Mg3Cu2As2Te [P4/mmm], neutral missing Cu atom (V_Cu), 32-site supercell by DFT-PBEsol -> density of states within about 0.4 eV of the Fermi level 0.319 states/eV per atom
Mg2CdZnO4 [C2/m], N at the O position (N_O) (next to 1 Cd, 3 Mg and 2 Zn), 25% N-doped by DFT-PBE (remark: doubtful: the moment doesn't fit the electron count, so bands are partly filled on this k-mesh) -> net spin moment of the cell 0.750 μB, largest spin moment on one atom 0.180 μB